Computed values

* SnHfO4 (space group C2/c), (100) plane strained biaxially by +1.5%, remaining dimensions unchanged: DFT-PBEsol wavenumber of the lowest-lying optical phonon at the Brillouin zone centre (negative if imaginary) 97.99 cm^-1, average high-frequency dielectric constant 5.088, isotropically averaged refractive index n(λ → ∞) 2.256
* cubic perovskite BaMoO3 (space group Pm-3m), -1% uniaxial strain along [001]: DFT-HSE06 (remark: without LO-TO splitting) maximum zone-center phonon frequency (no LO-TO splitting) 570 cm^-1
* NaKCsAs (space group P-3m1), in the CsKNaP lattice: DFT-r2SCAN wavenumber of the lowest-lying optical phonon at the Brillouin zone centre (negative if imaginary) 40.89 cm^-1
* Zr2Mg3 (space group R-3m), under biaxial strain of +3% in the (0001) plane: DFT (LDA) (remark: without LO-TO splitting) maximum zone-center phonon frequency (no LO-TO splitting) 252 cm^-1
* GaAl5Te6 (space group Cm): r2SCAN+D3(BJ) harmonic mean of the directional hole effective masses 0.551 mₑ, highest zone-center phonon frequency of the computed cell 438.1 cm^-1, E_mix (ref. GaTe and AlTe, both C2/m) -3.266 meV atom⁻¹
* Ga2AgPt2 (space group P-3m1): DFT-r2SCAN computed bandgap energy 0.00 eV
* Hf3S4Te2 (space group C2/m), +1% biaxial strain in the (100) plane: rVV10 (remark: without LO-TO splitting) maximum zone-center phonon frequency (no LO-TO splitting) 309 cm^-1
* ZrHfCa2SbP3 (space group Pm), under an applied pressure of 2 GPa: DFT (LDA) density of states N(E) averaged over approximately EF ± 0.2 eV 0.193 states/eV per atom
* AuRb2Cs3Sb2 (space group R-3m): evGW@r2SCAN computed bandgap energy 2.22 eV
* ZnSr2Ba2 (space group P4/mmm): DFT-PBEsol bulk modulus 15 GPa
* δ-Al3Pd2 (space group P-3m1), under an applied pressure of 3 GPa: DFT (LDA) V/N 15.1 Å³ per atom
* AuTa4 (space group Fmmm), under biaxial strain of -2% in the (010) plane: DFT-HSE06 density of states N(E) averaged over approximately EF ± 0.2 eV 0.699 states/eV per atom, energy relative to the unstrained structure 14.99 meV atom⁻¹, mean biaxial stress (tension positive) -6.943 GPa
* PdCsO6Br (space group P312): PBEsol+DMFT largest long-lived d-shell local moment in the paramagnetic state 0.024 μB, maximum instantaneous local moment of a d shell 1.119 μB
* W2SeSO8 (space group Cm): DFT-PBEsol V/N 13.1 Å³ per atom
* AlSBr (space group Pmn21): BEEF-vdW wavenumber of the lowest-lying optical phonon at the Brillouin zone centre (negative if imaginary) 44.54 cm^-1
* TiHfWO6 (space group P312): HISS maximum spin magnetic moment on a single atom 1.164 μB
* WMoS3Se (space group P3m1): PET-MAD-S 1.6+D3(BJ) (machine-learned potential) V/N 18.5 Å³ per atom
* RuCa2N2 (space group I4/mmm): DFT-r2SCAN bulk resistivity at room temperature 31.7 μΩ·cm
* Ba2N2F (space group C2/c): r2SCAN+SOC density of states N(E) averaged over approximately EF ± 0.2 eV 0.369 states/eV per atom
* Mn2CoAl3 (space group P4/mmm): MACE-MPA-0 (machine-learned potential) wavenumber of the lowest-lying optical phonon at the Brillouin zone centre (negative if imaginary) 136.2 cm^-1
* Sc3In2GaN6 (space group P-3m1): DFT-r2SCAN harmonic mean of the directional hole effective masses 0.636 mₑ
* chalcopyrite GaCuSe2, uniaxial [100] strain of -1.6%: r2SCAN+D3(BJ)-ATM energy relative to the unstrained structure 0.948 meV atom⁻¹, applied uniaxial stress (σ > 0 for tension) -0.865 GPa
* Ag2GeS3 (space group Cc), under biaxial strain of +0.5% in the (010) plane: DFT-HSE06 (remark: without LO-TO splitting) maximum zone-center phonon frequency (no LO-TO splitting) 423 cm^-1
* ThCa2Te3S (space group Amm2): HLE17 (remark: doubtful) electron band mass 3.75 mₑ